Calculated properties

Calculations on F bound to a monovacancy in hexagonal Ru (#194) (F coordinated by 3 Ru, vacancy formation energy included, F from HF releasing H2) with PBEsol on rescaled r2SCAN geometries (remark: not checked against measurements) yield an E_sol (no ZPE) of 4.90 eV and a solution energy with zero-point vibrational energy (ZPVE) evaluated at the r2SCAN level of 4.83 eV.
Calculations on Rh interstitial in a-TiSi (largest-void insertion with ionic relaxation, mean of the per-site values) with RPBE on r2SCAN geometries (remark: not checked against measurements; a learned potential made the glass) yield a solution energy with bulk rhodium as the reference state of -1.34 eV.
Calculations on chlorine trapped by the iridium vacancy in cubic IrAl (#221) (Cl coordination: 8 Al + 1 Ir, vacancy E_f included, Cl ref.: HCl with H2 evolved, Ir ref.: pure element) with RPBE on rescaled r2SCAN geometries (remark: not checked against measurements; the real crystal is probably full of vacancies, unlike this ideal one) yield an E_sol (no ZPE) of 5.24 eV and a solution energy with zero-point vibrational energy (ZPVE) evaluated at the r2SCAN level of 5.23 eV.
Calculations on Co on the W site in trigonal W2C (#162) with PBEsol on r2SCAN geometries (remark: not checked against measurements) yield a solution energy of Co relative to bulk Co and bulk W of 0.76 eV.
With PBE0-D3(BJ) on r2SCAN+rVV10 geometries, we obtain for one CO2 molecule in densified amorphous SiO2 (at one cell's lowest site, centred 3.02 Å from the nearest atom of the undisturbed glass, closest contact O to O 2.68 Å) (remark: not checked against measurements; the glass is a bond-switching model) an incorporation energy relative to the isolated gas species (negative if bound) of -0.16 eV.
Calculations on Mo on the Sc site in cubic Al3Sc (#221) (rich limits from the elemental reference phases or the onset of spontaneous vacancy formation, neglecting secondary compound phases) with optB86b-vdW on r2SCAN geometries (remark: not checked against measurements) yield a Mo impurity formation energy in the Al-rich limit, referenced to bulk Mo of -0.17 eV and a Mo impurity formation energy in the Sc-rich limit, referenced to bulk Mo of 1.75 eV.
With PBEsol on r2SCAN geometries, we obtain for Rh interstitial in a-HfO2 (charge state +1, EF at midgap, averaged over the lowest-energy site of each cell) (remark: not checked against measurements; a learned potential made the glass; the glass settled further in some cells) a solution energy with bulk rhodium as the reference state of 1.73 eV and a solution energy referenced to the isolated Rh atom of -4.95 eV.
With r2SCAN+rVV10, we obtain for one NH3 molecule in amorphous porous organosilicate (SiCOH) with a 2:3 molar ratio of methyl groups to silicon (Si27C18O45H54 structural model) (deepest energy well in a single cell, centered 2.71 Å from the closest atom of the undisturbed matrix, with a closest H–H contact of 2.30 Å) (remark: not checked against measurements; the glass is a bond-switching model) an incorporation energy relative to the isolated gas species (negative if bound) of -0.41 eV and a change in zero-point energy on dissolution of 0.05 eV.
With PBE0-D3(BJ) on r2SCAN+rVV10 geometries, we obtain for one Xe atom in borophosphosilicate glass with three B and two P to 14 Si (modelled as Si28B6P4O75) (at one cell's lowest site, centred 2.95 Å from the nearest atom of the undisturbed glass, closest contact Xe to O 3.18 Å) (remark: not checked against measurements; the glass is a bond-switching model) an incorporation energy relative to the isolated gas species (negative if bound) of -0.15 eV.
Calculations on an interstitial O atom in trigonal Ta2N (#162) (ground-state configuration, O adjacent to 6 Ta and 2 N, O2 gas as the O reservoir) with r2SCAN (remark: not checked against measurements) yield an E_sol (no ZPE) of -1.78 eV and a ZPE-corrected solution energy of -1.75 eV.
With r2SCAN, we obtain for Ta on the Al site in tetragonal TiAl3 (#139) (most stable of the symmetry-inequivalent sites) (remark: not checked against measurements) a solution energy of Ta relative to bulk Ta and bulk Al of 0.66 eV.
Calculations on one CO2 molecule in a-SiO2 with OH:Si = 1:6 (Si36O75H6 cell) (deepest energy well in a single cell, centered 3.02 Å from the closest atom of the undisturbed matrix, with a closest O–O contact of 2.83 Å) with r2SCAN+rVV10 (remark: not checked against measurements; the glass is a bond-switching model) yield an incorporation energy relative to the isolated gas species (negative if bound) of -0.40 eV and a change in zero-point energy on dissolution of 0.03 eV.
Calculations on Rh on Cu's site in CuAl2 (I4/mcm) with optB86b-vdW on r2SCAN geometries (remark: not checked against measurements) yield a solution energy of Rh relative to bulk Rh and bulk Cu of -1.54 eV.
Calculations on Mo interstitial in a-HfAl2O5 (charge state +1, EF at midgap, averaged over the lowest-energy site of each cell) with PBEsol on r2SCAN geometries (remark: not checked against measurements; a learned potential made the glass; charge or spin leaves the guest in some cells; the glass settled further in some cells) yield a solution energy with bulk molybdenum as the reference state of 4.17 eV and a solution energy referenced to the isolated Mo atom of -2.95 eV.
Calculations on Ir dissolved interstitially in low-k organosilicate glass (SiCOH) with two CH3 groups for every three Si (charge 0 e, most stable site in each amorphous cell, cell-averaged) with r2SCAN (remark: not checked against measurements; the glass is a bond-switching model) yield a solution energy with bulk iridium as the reference state of 3.95 eV and a solution energy referenced to the isolated Ir atom of -3.15 eV.
With optB86b-vdW on r2SCAN geometries, we obtain for Ag on the B site in hexagonal TiB2 (#191) (rich limits from the elemental reference phases or the onset of spontaneous vacancy formation, neglecting secondary compound phases) (remark: not checked against measurements; may not be converged with the cell's size) an Ag impurity formation energy in the Ti-rich limit, referenced to bulk Ag of 5.63 eV and an Ag impurity formation energy in the B-rich limit, referenced to bulk Ag of 7.27 eV.
Calculations on Li on the Si site in hexagonal TaSi2 (#180) with RPBE on r2SCAN geometries (remark: not checked against measurements) yield a solution energy of Li relative to bulk Li and bulk Si of 0.74 eV.
With HSE06 on r2SCAN geometries, we obtain for an extra Ga atom in amorphous Al2O3 (charge +3, Fermi level at mid-gap, mean over cells' lowest sites) (remark: not checked against measurements; a learned potential made the glass) a solution energy referenced to the isolated Ga atom of -1.92 eV.
Calculations on F bound to a monovacancy in cubic Cu (#225) (F coordinated by 12 Cu, vacancy formation energy included, F from HF releasing H2) with RPBE on rescaled r2SCAN geometries (remark: not checked against measurements) yield an E_sol (no ZPE) of 2.20 eV.
With RPBE on r2SCAN geometries, we obtain for Pt on the Co site in cubic CoSi2 (#225) (rich limits from the elemental reference phases or the onset of spontaneous vacancy formation, neglecting secondary compound phases) (remark: not checked against measurements) a Pt impurity formation energy in the Co-rich limit, referenced to bulk Pt of -0.01 eV and a Pt impurity formation energy in the Si-rich limit, referenced to bulk Pt of -1.25 eV.
Calculations on Al interstitial in a-Si4O5N2 (charge state +1, EF at midgap, averaged over the lowest-energy site of each cell) with r2SCAN (remark: not checked against measurements; a learned potential made the glass) yield a solution energy with bulk aluminum as the reference state of 0.02 eV and a solution energy referenced to the isolated Al atom of -3.57 eV.
Calculations on B trapped at a vacancy of Co in CoAl (Pm-3m) (B next to 8 Al and 6 Co, including the vacancy's formation, B taken from B2H6 with release of H2, removed Co referred to the pure element) with PBEsol on rescaled r2SCAN geometries (remark: not checked against measurements; run without spin, though r2SCAN would give the crystal moments) yield an E_sol (no ZPE) of 3.03 eV and a solution energy with zero-point vibrational energy (ZPVE) evaluated at the r2SCAN level of 2.64 eV.
Calculations on Ni on the W site in cubic WN (#221) (rich limits from the elemental reference phases or the onset of spontaneous vacancy formation, neglecting secondary compound phases) with RPBE on r2SCAN geometries (remark: not checked against measurements) yield a Ni impurity formation energy in the W-rich limit, referenced to bulk Ni of 2.31 eV and a Ni impurity formation energy in the N-rich limit, referenced to bulk Ni of 1.84 eV.